Calculated properties

At the DFT-r2SCAN level, AgLiTe (Pnma) (on the lattice of NaLiTe) (remark: doubtful) shows an ε(0) of 13.3.
According to DFT-PBEsol, Hf₂TaMoC₄ (I4/mmm) has a near-Fermi-level density of states (DOS, window half-width ≈ 0.2 eV) of 0.305 states/eV per atom, a Hill shear modulus of 210.5 GPa, a VRH-averaged elastic modulus E of 510.6 GPa, an elastic constant C11 of 649.8 GPa, an elastic constant C12 of 130.0 GPa and an elastic constant C13 of 113.9 GPa.
In the lab, CuInS2 (I-42d) shows a band gap of 1.5 eV (chalcopyrite, 298 K). According to HSEsol, chalcopyrite copper indium sulfide (I4̄2d) has a theoretical E_gap of 1.11 eV.
At the DFT-PBEsol level, CoAu₂CuSn₂ (Immm) (-1.5% uniaxial strain along [100]) (remark: not the ground state) shows a near-Fermi-level density of states (DOS, window half-width ≈ 0.2 eV) of 0.612 states/eV per atom, a spin polarization near the Fermi level of -31.80 %, a highest spin magnetic moment among all atomic sites of 0.853 Bohr magnetons, an energy difference ΔE with respect to the unstrained lattice of 0.946 meV atom⁻¹ and a tension-positive uniaxial stress of -1.099 GPa.
According to DFT-PBEsol, Pd7Ir (Fm-3m) has a wavenumber of the lowest-lying optical phonon at the Brillouin zone centre (negative if imaginary) of 104.4 1/cm.
At the r2SCAN+D3(BJ) level, Cu₂SiS₃ (Cmc2₁) (+2.25% biaxial strain in the (010) plane, other dimensions held) shows an average electronic part of the relative permittivity of 7.843 and an isotropically averaged refractive index n(λ → ∞) of 2.800.
According to SevenNet-0+D3(BJ) (machine-learned potential), RbLiMg₃O₄ (Cm) has a Hill shear modulus of 41.12 GPa, a VRH-averaged elastic modulus E of 103.4 GPa, a Hill-averaged Poisson ratio of 0.257, a polycrystalline P-wave velocity of 6.147 km/s, a transverse acoustic velocity vT in polycrystalline form of 3.515 km/s and a Debye temperature from elastic constants of 498.2 K.
At the DFT-r2SCAN level, InGa5AlSb7 (R3m) (remark: doubtful: the gap is so narrow that the bands may be inverted) shows an average electron effective mass of 0.03 m₀.
At the DFT-r2SCAN level, VP₂ (vanadium diphosphide) (P6/mmm) shows a near-Fermi-level density of states (DOS, window half-width ≈ 0.2 eV) of 0.819 states/eV per atom and an average band velocity magnitude at EF of 4.825 10⁵ m/s.
At the r2SCAN+rVV10 level, NbWSSe3 (P3m1) (at 4 GPa) shows a near-Fermi-level density of states (DOS, window half-width ≈ 0.2 eV) of 0.442 states/eV per atom.
At the TM level, MgCu₂O₃ (Pmmn) (remark: doubtful: it includes the strain energy of another functional's geometry) shows an E_f of -1.31 eV/atom.
At the DFT-HSE06 level, Ti₂CuPdGa₂ (P6̄m2) shows a theoretical E_gap of 0.00 eV.